Calculated properties

According to PBEsol, the (001) surface of orthorhombic NiGe (space group Pnma) (8.6 Å film) has a work function Φ of 4.56 eV.

According to PBEsol, the (100) facet of tungsten molybdenum silicide WMoSi$_{4}$ (space group C2/m, no. 12) (11.7 Å film) has a work function Φ of 4.52 eV.